DFT results

An In atom (with a share of the trapped electrons; neighbours O at 2.12, 2.23, 2.25, 2.29 and 2.40 Å; nearest metal Ga at 2.90 Å; 2.04 Å from the defect) at an O vacancy (charge 0; the missing O was bonded to 2 In, 1 Ga and 1 Zn; nearest metals Ga at 1.4 Å, In at 2.0 Å, Zn at 2.5 Å, In at 2.7 Å and Zn at 3.2 Å) in InGaZnO₄ (amorphous) was studied in r2SCAN meta-GGA (remark: such values missed their lab check, which had only other elements; a learned potential made the glass), where its quadrupole coupling C_Q of ¹¹⁵In equals 143 MHz and its field-gradient asymmetry η equals 0.86.